[HSE12] ZrPtGa2 [Pnma], (001) surface, 4.9 Å film: electronic DOS in a window of about ±0.2 eV centered on the Fermi energy = 0.380 states/eV per atom
[hybrid DFT (HSE06)] CoAl6Ge2 [P-62m], (10-10) surface, 5.7 Å film: electronic DOS in a window of about ±0.2 eV centered on the Fermi energy = 0.298 states/eV per atom
[r2SCAN+SOC] hexagonal MgGa intermetallic [P6̄m2], (112̄0) facet, thickness t = 4.7 Å: electronic DOS in a window of about ±0.2 eV centered on the Fermi energy = 0.368 states/eV per atom
[DFT (r2SCAN)] rhombohedral CoCu₅Al intermetallic [R3m], (112̄0) facet, thickness t = 6.4 Å: electronic DOS in a window of about ±0.2 eV centered on the Fermi energy = 0.382 states/eV per atom, near-EF spin polarization = -17.53 %, largest local magnetic moment (spin contribution) = 2.091 μ_B
[DFT (r2SCAN)] tetragonal LaYAgAl intermetallic [P4mm], (110) facet, thickness t = 7.6 Å: electronic DOS in a window of about ±0.2 eV centered on the Fermi energy = 0.864 states/eV per atom
[DFT (PBEsol)] AgCu2GaS4 [Pmn21], (110) surface, 9.7 Å film: electronic DOS in a window of about ±0.2 eV centered on the Fermi energy = 0.660 states/eV per atom
[r2SCAN+rVV10] L12 ScRh₃: electronic DOS in a window of about ±0.2 eV centered on the Fermi energy = 0.802 states/eV per atom, mean Fermi speed = 4.421 10⁵ m/s
[TM] monoclinic Ag₂Al intermetallic [P2₁/m], (010) facet, thickness t = 7.5 Å: electronic DOS in a window of about ±0.2 eV centered on the Fermi energy = 0.276 states/eV per atom
[DFT (PBEsol)] Ra2LaOsO6 [Fm-3m], (110) surface, 12.2 Å film (remark: not the ground state): electronic DOS in a window of about ±0.2 eV centered on the Fermi energy = 0.359 states/eV per atom, near-EF spin polarization = -25.03 %, largest local magnetic moment (spin contribution) = 1.221 μ_B
[DFT (r2SCAN)] tetragonal Co₄Ga₃Ge (cobalt gallium germanide) [P4/mmm], (110) facet, thickness t = 8.0 Å: electronic DOS in a window of about ±0.2 eV centered on the Fermi energy = 0.461 states/eV per atom, near-EF spin polarization = -6.01 %, largest local magnetic moment (spin contribution) = 1.183 μ_B
[DFT (r2SCAN)] (100)-oriented monoclinic Y₆BS₅ surface [C2/m], thickness t = 9.4 Å: electronic DOS in a window of about ±0.2 eV centered on the Fermi energy = 0.402 states/eV per atom
[r2SCAN+rVV10] Co5Ni2 [C2/m], (001) surface, 10.8 Å film: electronic DOS in a window of about ±0.2 eV centered on the Fermi energy = 0.829 states/eV per atom, near-EF spin polarization = -65.11 %, largest local magnetic moment (spin contribution) = 2.179 μ_B
[DFT (PBEsol)] (010)-oriented orthorhombic BiSb₃Te₆ surface [Imm2], thickness t = 12.6 Å: electronic DOS in a window of about ±0.2 eV centered on the Fermi energy = 0.205 states/eV per atom
[DFT (PBEsol)] orthorhombic Ta₆W₅Al intermetallic [Immm], (001) facet, thickness t = 20.5 Å: electronic DOS in a window of about ±0.2 eV centered on the Fermi energy = 0.700 states/eV per atom
[DFT (r2SCAN)] monoclinic Hf₅Zr₂N₂ (hafnium zirconium nitride) [C2/m], (010) facet, thickness t = 4.4 Å: electronic DOS in a window of about ±0.2 eV centered on the Fermi energy = 0.534 states/eV per atom
[GAM] LaNi2In [P63/mmc], (10-10) surface, 11.5 Å film: electronic DOS in a window of about ±0.2 eV centered on the Fermi energy = 0.867 states/eV per atom
[DFT (PBEsol)] tetragonal Ta₂Mn intermetallic [I4/mmm], (001) facet, thickness t = 4.8 Å: electronic DOS in a window of about ±0.2 eV centered on the Fermi energy = 1.189 states/eV per atom, near-EF spin polarization = 13.56 %, largest local magnetic moment (spin contribution) = 0.709 μ_B
[DFT (r2SCAN)] CsPtF6, (11-20) film, about 8 Å thick (on the ordered crystal's own axes), with Cl for the outermost F: electronic DOS in a window of about ±0.2 eV centered on the Fermi energy = 0.718 states/eV per atom
[DFT (PBEsol)] HfAuIn [Cmcm]: electronic DOS in a window of about ±0.2 eV centered on the Fermi energy = 0.392 states/eV per atom
[r2SCAN+rVV10] V3Fe2 [P4/mmm], (101) surface, 11.2 Å film (remark: doubtful): electronic DOS in a window of about ±0.2 eV centered on the Fermi energy = 0.767 states/eV per atom, near-EF spin polarization = 5.41 %, largest local magnetic moment (spin contribution) = 2.924 μ_B
[hybrid DFT (HSE06)] TiMnIrZn intermetallic, (110) slab, about 8 Å thick, with tantalum in place of the outermost titanium: electronic DOS in a window of about ±0.2 eV centered on the Fermi energy = 0.232 states/eV per atom, near-EF spin polarization = 62.89 %, largest local magnetic moment (spin contribution) = 4.157 μ_B
[DFT (r2SCAN)] monoclinic FePd₃Au intermetallic [C2/c], (001) facet, thickness t = 4.5 Å: electronic DOS in a window of about ±0.2 eV centered on the Fermi energy = 0.618 states/eV per atom, near-EF spin polarization = -53.62 %, largest local magnetic moment (spin contribution) = 3.611 μ_B
[DFT (PBEsol)] orthorhombic TaRuSi (tantalum ruthenium silicide) [Pnma], (010) facet, thickness t = 3.8 Å: electronic DOS in a window of about ±0.2 eV centered on the Fermi energy = 0.804 states/eV per atom
[DFT (PBEsol)] cubic DyAl intermetallic [Pm3̄m], (110) facet, thickness t = 10.1 Å (remark: doubtful): electronic DOS in a window of about ±0.2 eV centered on the Fermi energy = 3.966 states/eV per atom